{"compound": "monoclinic ZnBa2NSb", "space_group": "P21/m", "method": "optB88-vdW", "hole conductivity effective mass (directional harmonic mean) [m_0]": 0.224}
{"compound": "orthorhombic Na4C4PN3", "space_group": "Fmm2", "method": "optB88-vdW", "remark": "doubtful", "hole conductivity effective mass (directional harmonic mean) [m_0]": 3.986}
{"compound": "rhombohedral AgLaSeTe", "space_group": "R-3m", "method": "GGA-PBEsol", "hole conductivity effective mass (directional harmonic mean) [m_0]": 0.652}
{"compound": "Li2HgSiSe4", "space_group": "I-42m", "method": "LDA", "hole conductivity effective mass (directional harmonic mean) [m_0]": 1.394}
{"compound": "monoclinic GaIn5Se3S3", "space_group": "Cm", "method": "optPBE-vdW", "hole conductivity effective mass (directional harmonic mean) [m_0]": 0.275}
{"compound": "palmierite-type V2Sr3O8", "method": "GGA-PBEsol", "remark": "doubtful", "hole conductivity effective mass (directional harmonic mean) [m_0]": 2.030}
{"compound": "rhombohedral CaSrNF", "space_group": "R3m", "method": "r²SCAN-L", "remark": "doubtful", "hole conductivity effective mass (directional harmonic mean) [m_0]": 3.223}
{"compound": "Mg2ZnCdS4", "space_group": "Cm", "method": "MS-B86bl", "hole conductivity effective mass (directional harmonic mean) [m_0]": 0.629}
{"compound": "Ba3LaY3O9", "space_group": "R3", "method": "r²SCAN", "remark": "doubtful", "hole conductivity effective mass (directional harmonic mean) [m_0]": 1.681}
{"compound": "monoclinic TiZr3S4Se4", "space_group": "Cm", "method": "r²SCAN+D3(BJ)", "hole conductivity effective mass (directional harmonic mean) [m_0]": 0.291}
{"compound": "tetragonal NaKCs6S4", "space_group": "I-42m", "method": "BEEF-vdW", "hole conductivity effective mass (directional harmonic mean) [m_0]": 2.494, "max. Γ phonon freq. (computed cell) [cm⁻¹]": 167.5}
{"compound": "Pb4SnGeBr12", "space_group": "C2/m", "method": "LDA", "hole conductivity effective mass (directional harmonic mean) [m_0]": 1.786}
{"compound": "monoclinic Sn3BiLa2O6Br3", "space_group": "Cm", "method": "GGA-PBEsol", "hole conductivity effective mass (directional harmonic mean) [m_0]": 1.149, "formation energy referenced to the Fmm2 phases of LaSnO2Br and BiSnO2Br [meV per atom]": -3.709}
{"compound": "Os4Si3Ge", "space_group": "R3", "method": "HSE", "hole conductivity effective mass (directional harmonic mean) [m_0]": 0.754, "median optical transition energy [eV]": 4.823, "formation energy referenced to the P213 phases of OsGe and OsSi [meV per atom]": 10.53}
{"compound": "monoclinic ordered GaTe0.5Se0.5", "space_group": "C2/m", "system": "isolated sheet, 3L", "method": "r²SCAN+D3(BJ)", "hole conductivity effective mass (directional harmonic mean) [m_0]": 2.391}
{"compound": "orthorhombic H4Hg2N2BrCl", "space_group": "Pmm2", "method": "SG4", "remark": "doubtful", "hole conductivity effective mass (directional harmonic mean) [m_0]": 0.822}
{"compound": "monoclinic Cd2PdK2Cl8", "space_group": "C2/m", "method": "GGA-PBEsol", "remark": "doubtful", "hole conductivity effective mass (directional harmonic mean) [m_0]": 2.620}
{"compound": "monoclinic W3SeS4Te", "space_group": "Cm", "method": "rev-vdW-DF2", "hole conductivity effective mass (directional harmonic mean) [m_0]": 0.878, "formation energy referenced to the Cm phases of W3Se5Te and W3S5Te [meV per atom]": -5.263}
{"compound": "rhombohedral GaSF", "space_group": "R3m", "method": "rVV10", "hole conductivity effective mass (directional harmonic mean) [m_0]": 1.569}
{"compound": "triclinic ZrS2IBr", "space_group": "P-1", "method": "LDA", "hole conductivity effective mass (directional harmonic mean) [m_0]": 1.915}
{"compound": "rhombohedral YSr2SbO6", "space_group": "R-3", "method": "r²SCAN+D3(BJ)-ATM", "hole conductivity effective mass (directional harmonic mean) [m_0]": 3.206}
{"compound": "orthorhombic PbCdRb2", "space_group": "Cmcm", "method": "EV93", "hole conductivity effective mass (directional harmonic mean) [m_0]": 0.899}
{"compound": "NaMg2AlSe3S", "space_group": "Cm", "method": "GGA-PBEsol", "remark": "doubtful", "hole conductivity effective mass (directional harmonic mean) [m_0]": 0.594}
{"compound": "monoclinic IrCuS2", "space_group": "C2/m", "method": "GGA-PBEsol", "remark": "doubtful: the gap is so narrow that the bands may be inverted", "hole conductivity effective mass (directional harmonic mean) [m_0]": 0.905}
{"compound": "monoclinic Y2C3N6", "space_group": "C2/m", "method": "r²SCAN", "remark": "doubtful", "hole conductivity effective mass (directional harmonic mean) [m_0]": 1.569}
{"compound": "YSiTe3", "space_group": "P-31m", "system": "sheet, 1 layer", "method": "optB88-vdW", "hole conductivity effective mass (directional harmonic mean) [m_0]": 0.253}
{"compound": "monoclinic Ga2ZnCu2Se3S2", "space_group": "Cm", "method": "GGA-PBEsol", "remark": "doubtful: the gap is so narrow that the bands may be inverted", "hole conductivity effective mass (directional harmonic mean) [m_0]": 0.203}
{"compound": "monoclinic In4Pd8Ti6ZrHfSb4", "space_group": "C2", "method": "r²SCAN", "hole conductivity effective mass (directional harmonic mean) [m_0]": 0.838, "formation energy referenced to the C2 phases of ZrTi3Pd4In2Sb2 and HfTi3Pd4In2Sb2 [meV per atom]": -0.002}
{"compound": "Tl2LiAgIBrCl2", "space_group": "Pmm2", "method": "r²SCAN", "remark": "doubtful", "hole conductivity effective mass (directional harmonic mean) [m_0]": 0.506}
{"compound": "monoclinic Al5InAs6", "space_group": "C2", "method": "r²SCAN", "hole conductivity effective mass (directional harmonic mean) [m_0]": 0.249}
{"compound": "triclinic ScIn2LaO6", "space_group": "P1", "method": "GGA-PBEsol", "remark": "doubtful", "hole conductivity effective mass (directional harmonic mean) [m_0]": 3.510}
{"compound": "monoclinic Zn2HgCdS3Se", "space_group": "Cm", "method": "vdW-DF-cx", "hole conductivity effective mass (directional harmonic mean) [m_0]": 0.266, "formation energy referenced to the Cm phases of Hg2Zn2S3Se and Cd2Zn2S3Se [meV per atom]": -0.454}